Task: estimate the HSE06 result for interstitial C (C_i) in 3C-SiC (space group F-43m, no. 216) (3C polytype, charge 0, spin 1, about D2d symmetry, nucleus: C with 4 Si at 1.85 to 1.90 Å, 2.75 Å from the atom with the most spin, mean of 8 alike).
Answer: ¹³C hyperfine A-tensor eigenvalue closest to zero 9.91 MHz, ¹³C hyperfine tensor eigenvalue with the second-largest absolute value 9.97 MHz, largest-magnitude principal value of the ¹³C hyperfine tensor 14.9 MHz and core-polarization contribution to the ¹³C isotropic hyperfine coupling constant -1.16 MHz

Q: What does HSE06 give for substitutional Mg (Mg_C) in cubic diamond (C) (charge 0, spin 1, about C3v symmetry, nucleus: C with 4 C at 1.53 to 1.54 Å, 3.7 Å from the atom with the most spin, mean of 6 alike)?
A: The ¹³C hyperfine A-tensor eigenvalue closest to zero is 1.93 MHz, the ¹³C hyperfine tensor eigenvalue with the second-largest absolute value is 2.06 MHz, the largest-magnitude principal value of the ¹³C hyperfine tensor is 4.30 MHz and the core-polarization contribution to the ¹³C isotropic hyperfine coupling constant is -0.60 MHz.